DFT results

| Formula | Symmetry | Functional | Result |
|---|---|---|---|
| CsK2Cu3As2 | No. 166 | r2SCAN+rVV10 | field gradient Vzz (As) 1.07 ×10²¹ V/m²; field gradient's asymmetry (As) 0.00; quadrupole coupling size (As) 8.03 MHz; highest NQR line (As) 4.01 MHz |
| V2WCr6 | No. 148 | r2SCAN | field gradient Vzz (V) 0.93 ×10²¹ V/m²; field gradient's asymmetry (V) 0.00; quadrupole coupling size (V) 1.17 MHz; highest NQR line (V) 0.251 MHz; field gradient Vzz (W) 7.38 ×10²¹ V/m²; field gradient's asymmetry (W) 0.00 |